Task: estimate the r²SCAN+rVV10 result for single Sn atom on freestanding monolayer h-BN with one B vacancy (where it lands).
Answer: Bader charge on the Sn atom 1.59 e, Hirshfeld spin population of Sn, N↑ − N↓ 0.58 μ_B, total spin moment of the cell 1 μ_B and nearest-neighbor Sn–N distance 2.00 Å

Task: estimate the RPBE//rev-vdW-DF2 result for the surface reaction AlCl2* + CuI* ⟶ AlCl2I* + Cu* on the Al-terminated (001) slab of θ-phase CuAl2 (remark: this method puts whole depositions too far uphill; the surface itself rearranges).
Answer: surface reaction energy ΔE, each adsorbate in its own cell 0.29 eV